First-principles data

Q: What does TM give for H6LaNaRu (F-43m)?
A: The formation energy from the elements is -0.53 eV per atom.